DFT results

Crystal  Space group  System  Theory  Remark  Result  expt.
Cs$_{2}$NbOF$_{5}$  I4mm, #107  -  r²SCAN+D3(BJ)-ATM  -  static dielectric constant 6  -
ZnAl$_{2}$SnN$_{4}$  I-4, #82  -  r2SCAN meta-GGA  -  computed smallest direct gap 2.205 eV  -
Ga2Al3P2Sb3  R3m  at 3 GPa  r2SCAN meta-GGA  -  lowest optical phonon at the zone centre (negative if imaginary) 37.40 cm⁻¹  -
YRu2GeSi  I4mm  +3% biaxial strain in the (001) plane  HSE06 hybrid DFT  -  energy relative to the unstrained cell 29.39 meV/atom; mean in-plane stress, positive in tension 9.072 GPa  -
InSb2Te  P-1  -  rVV10  -  computed band gap 0.0 eV  -
Ga$_{2}$BN$_{2}$P  Imm2, #44  +2% uniaxial strain along [001]  N12  -  energy relative to the unstrained cell 3.414 meV/atom; uniaxial stress, positive in tension 4.968 GPa  -
TaPt2S3Te3  Cm  -  HISS  -  computed band gap 0.0 eV  -
ordered ZrS$_{0.5}$Se$_{0.5}$Te  P3m1  -  r²SCAN+D3(BJ)  -  volume 27 Å³/atom  -
Ca$_{3}$SiO$_{5}$  P-43m, #215  -  MACE-MPA-0 (machine-learned potential)  -  shear modulus (Hill average) 40.14 GPa; Young's modulus (Hill average) 106.2 GPa; elastic constant C11 137.4 GPa; elastic constant C12 81.87 GPa; elastic constant C44 51.39 GPa; highest zone-centre vibration of the computed cell 893.9 cm⁻¹  Ca3SiO5 (phase not stated): Young's modulus = 135 GPa
Mg$_{2}$Sn$_{2}$SSe$_{3}$  Pmm2, #25  -  r2SCAN meta-GGA  -  formation energy -0.9 eV/atom  -
SrLa$_{2}$TiO$_{6}$  R-3, #148  on the lattice of CaLa2TiO6  GW (G0W0 from PBE)  -  computed smallest direct gap 5.612 eV  -
Li$_{2}$TaNbO$_{6}$  Imm2, #44  -  SOGGA  -  electron effective mass 0.56 m_e  -
YPb$_{2}$  Cmcm, #63  +1.5% biaxial strain in the (100) plane  DFT-LDA  -  lowest optical phonon at the zone centre (negative if imaginary) 34.45 cm⁻¹  -
Ti$_{2}$V$_{3}$Fe  R-3m, #166  -  MACE-MPA-0 (machine-learned potential)  doubtful: it relaxed to a cell whose proportions differ from the given one's by over 8%  bulk modulus 151 GPa  -
TaPtAl  F-43m, #216  -  mBEEF  -  volume 18 Å³/atom  -
MgCdZn$_{2}$O$_{4}$  I-4m2, #119  +1% biaxial strain in the (001) plane  DFT-LDA  -  volume 10 Å³/atom  -
Nb$_{2}$MoO$_{8}$  P1, #1  +2.4% biaxial strain in the (001) plane  GGA-PBEsol  -  volume 14 Å³/atom  -
Be$_{2}$Zn$_{2}$TeS$_{3}$  Pm, #6  -  r²SCAN+SOC  doubtful  hole mass (harmonic mean over directions) 0.389 m_e  -
NbCrC$_{2}$  P4/mmm, #123  -  mBEEF  -  density of states within about 0.4 eV of the Fermi level 0.265 states/eV per atom; spin polarisation near the Fermi level 25.92 %; largest spin moment on one atom 2.597 μB; energy of mixing from NbC and CrC in the Fm-3m structure 3.528 meV/atom  -
Ni$_{3}$In$_{2}$Sn  R32, #155  -  GGA-PBEsol  -  computed band gap 0.0 eV  -
half-Heusler TiCoAs  -  -  DFT-LDA  -  formation energy -1.0 eV/atom  -
La2Ir  Pnnm  -  GGA-PBEsol  -  density of states within about 0.4 eV of the Fermi level 0.919 states/eV per atom; Drude plasma energy (mean over directions) 2.986 eV; resistivity times mean free path, ρλ (mean over directions) 21.76 10⁻¹⁶ Ω m²  -
LaTaN2O  Ima2  -  DSH+SOC  -  computed band gap 2.0 eV  LaTaN2O (phase not stated): optical gap = 2.0 eV (powder, diffuse reflectance onset)
MnCo$_{2}$Sn$_{3}$  Cmmm, #65  -1% biaxial strain in the (100) plane  GGA-PBEsol  -  density of states within about 0.2 eV of the Fermi level 0.639 states/eV per atom; spin polarisation near the Fermi level -10.50 %; largest spin moment on one atom 2.622 μB; energy relative to the unstrained cell 2.518 meV/atom; mean in-plane stress, positive in tension -2.335 GPa  -